DFT results

With PBEsol on HSE06 geometries, we obtain for the Ge-C pair (Ge_Al–C_N) in w-AlN (charge +1, spin 1/2, about Cs symmetry, nucleus: Al with 4 N at 1.88 to 1.93 Å, 4.81 Å from the atom with the most spin) an e²qQ/h of ²⁷Al of 4.49 MHz and an atomic spin population (Voronoi partitioning) of 0.006 electrons. Calculations on the Ga-C pair (Ga_Al–C_Al) in alpha-Al2O3 (No. 167) (charge +3, spin 1, about C1 symmetry, nucleus: Al with 6 O at 1.82 to 1.99 Å, 1.88 Å from the atom with the most spin) with DD-PBE0 on HSE06 geometries yield an e²qQ/h of ²⁷Al of -2.74 MHz and an atomic spin population (Voronoi partitioning) of -0.009 electrons.